First-principles data

AuAg2La6 (P-3m1) / r²SCAN / formation energy: -0.3 eV per atom
C10H14MnO9 (P-1) / r2SCAN+rVV10 / formation energy: -0.7 eV per atom
CoLiCsI4 (P21/m) / r2SCAN+U+rVV10 / formation energy: -1.0 eV per atom
Ag3MgLa4 (Pmmm) / r²SCAN / formation energy: -0.2 eV per atom
Sn4Mg4Sr3 (Immm) / r²SCAN / formation energy: -0.6 eV per atom
V3K5Cl12 (P-62m) / r2SCAN+U+rVV10 / formation energy: -1.9 eV per atom
CuTi2N (Cmcm) / r²SCAN / formation energy: -1.1 eV per atom
V3Fr2O8 (P4bm) / r2SCAN+U / formation energy: -2.4 eV per atom
CsSr4B3O9 (Ama2) / r²SCAN / formation energy: -3.0 eV per atom
InMgLaTe3 (Cmcm) / r2SCAN+rVV10 / formation energy: -1.1 eV per atom
UTlH2Cl8 (P-1) / r2SCAN+rVV10 / formation energy: -1.4 eV per atom
Ni2Sc5 (Ibam) / r²SCAN / formation energy: -0.3 eV per atom
InZn2Hf3 (P4/mmm) / r²SCAN / formation energy: -0.2 eV per atom
Ga8Cu2Ni3 (Cmmm) / r²SCAN / formation energy: -0.2 eV per atom
CaRuB4 (Pbam) / r²SCAN / formation energy: -0.4 eV per atom
PdK4O4 (I4/m) / r²SCAN / formation energy: -1.1 eV per atom
Sc2MgSnC (P4/mmm) / r²SCAN / formation energy: -0.7 eV per atom
CrNbZr (Imma) / r²SCAN / formation energy: 0.1 eV per atom
BiNb5 (Cmmm) / r²SCAN / formation energy: 0.0 eV per atom
TlRb2Cl3 (Immm) / r2SCAN+rVV10 / formation energy: -1.9 eV per atom
InRh8Ca3 (R3m) / r²SCAN / formation energy: -0.4 eV per atom
CsCoF4 (P-1) / r2SCAN+U / formation energy: -2.5 eV per atom
Ru3NbHf2 (P4/mmm) / r²SCAN / formation energy: -0.6 eV per atom
AgCdScCl6 (P-31c) / r2SCAN+rVV10 / formation energy: -1.7 eV per atom